DFT results

[r2SCAN+rVV10] a 6-atom Zn cluster on bare GaN(10-10), lowest flat-lying form: r_min(Zn-Zn) within the cluster = 2.38 Å, shortest adsorbate–N(surface) distance = 1.98 Å, cluster net charge from Bader analysis = 1.50 e, μ_spin(cluster), Hirshfeld = 0.0 μ_B, cluster–support adhesion energy, E_adh (gas-phase cluster fixed in the adsorbed geometry as reference, positive for binding) = 7.67 eV
[r2SCAN+rVV10] Zn3 cluster adsorbed on monolayer MoS2, lowest-energy 2D structure, lying flat: r_min(Zn-Zn) within the cluster = 2.62 Å, shortest adsorbate–S(surface) distance = 2.87 Å, cluster net charge from Bader analysis = 0.43 e, μ_spin(cluster), Hirshfeld = 0.0 μ_B, cluster–support adhesion energy, E_adh (gas-phase cluster fixed in the adsorbed geometry as reference, positive for binding) = 0.97 eV